Simulation summary

NH<sub>4</sub>TlGe<sub>2</sub>Cl<sub>6</sub> [P2<sub>1</sub>] by r2SCAN+rVV10 -> net magnetization 0.00 Bohr magnetons per atom
Zn<sub>2</sub>InNbN<sub>4</sub> [I-42m] by r2SCAN+rVV10 -> ΔH<sub>f</sub> -0.52 eV/atom
Pt<sub>3</sub>Ga<sub>2</sub>Si<sub>4</sub> [P-3m1], (01-12) surface by r²SCAN -> γ<sub>surf</sub> 1.13 J/m²
InTi4N5 [R-3m], (0001) surface by r²SCAN -> γ<sub>surf</sub> 0.46 J/m²